Simulation summary

GGA-PBEsol run on V4PdIn (space group Cmmm) finished: formation energy from the elements = -0.12 eV/atom
r²SCAN run on monoclinic Ba₂CPNI₂ (space group Cm, No. 8) finished: formation energy from the elements = -1.36 eV/atom
GGA-PBEsol run on PdAu2Se (space group Cmcm) finished: formation energy from the elements = 0.00 eV/atom
GGA-PBEsol run on tetragonal Cr₄BC (space group P4/mbm, No. 127), 2 + 2 superlattice finished: formation energy from the elements = -0.24 eV/atom
HSE run on orthorhombic TaCoMo (space group Imma, No. 74), 1 + 1 superlattice (remark: doubtful: it includes the strain energy of another functional's geometry) finished: formation energy from the elements = 0.22 eV/atom
SCAN+rVV10 run on Zn2SnPbPBi2Sb (space group P1), 1 + 1 superlattice (remark: doubtful: it includes the strain energy of another functional's geometry) finished: formation energy from the elements = 0.03 eV/atom
r2SCAN-L run on HfAg (space group P4/nmm) (remark: doubtful: it includes the strain energy of another functional's geometry) finished: formation energy from the elements = -0.08 eV/atom
r2SCAN+D3(BJ) run on Ga2AlInSe2S2 (space group P3m1), 2 + 2 superlattice finished: formation energy from the elements = -0.77 eV/atom
mBEEF run on orthorhombic Hf₂Zr₂C₃S (space group Cmmm, No. 65), 1 + 1 superlattice (remark: doubtful: it includes the strain energy of another functional's geometry) finished: formation energy from the elements = -1.11 eV/atom
DFT-LDA run on MnCo2Ga4 (space group P4/mmm) (remark: doubtful: it includes the strain energy of another functional's geometry) finished: formation energy from the elements = -0.27 eV/atom
r2SCAN+rVV10 run on trigonal Ni₂Sn₂Al (space group P3̄m1, No. 164) finished: formation energy from the elements = -0.20 eV/atom
DFT-LDA run on monoclinic Au₂MnRhS₄ (space group P2/c, No. 13), 2 + 2 superlattice (remark: doubtful: it includes the strain energy of another functional's geometry) finished: formation energy from the elements = -0.42 eV/atom
r²SCAN run on cubic Nb₆InSn (space group Pm3̄, No. 200), 1 + 1 superlattice finished: formation energy from the elements = -0.13 eV/atom
r²SCAN run on Hf2Ga (space group I4/mcm) finished: formation energy from the elements = -0.47 eV/atom
r²SCAN run on HfZrCu2SnSiP2 (space group Pmm2), 1 + 1 superlattice finished: formation energy from the elements = -0.60 eV/atom
MS1 run on Fe2Pt2NiAuCu2 (space group P-4m2), 1 + 1 superlattice finished: formation energy from the elements = -0.19 eV/atom
DFT-LDA run on orthorhombic Hf₄Co₂NiPd (space group Pmm2, No. 25), 1 + 1 superlattice (remark: doubtful: it includes the strain energy of another functional's geometry) finished: formation energy from the elements = -0.52 eV/atom
SCAN run on YCu3AsP (space group P-3m1), 2 + 2 superlattice (remark: doubtful: it includes the strain energy of another functional's geometry) finished: formation energy from the elements = -0.60 eV/atom
GGA-PBEsol run on tetragonal Sr₃Zn (space group P4/mmm, No. 123) finished: formation energy from the elements = -0.07 eV/atom
HSE run on orthorhombic CdHgZn₄Se₂Te₄ (space group C222, No. 21), 2 + 2 superlattice finished: formation energy from the elements = -0.45 eV/atom
GGA-PBEsol run on orthorhombic Pt₅In (space group Cmmm, No. 65) finished: formation energy from the elements = -0.24 eV/atom
r²SCAN run on TiNbW2C3 (space group Cm), 1 + 1 superlattice finished: formation energy from the elements = -0.51 eV/atom
HSE run on monoclinic ordered Ba₀.₅Sr₀.₅C₂ (space group Cm, No. 8), 1 + 1 superlattice finished: formation energy from the elements = -0.03 eV/atom
GGA-PBEsol run on trigonal CuPdAu₂Ni₂Sn₄ (space group P3m1, No. 156), 1 + 1 superlattice finished: formation energy from the elements = -0.21 eV/atom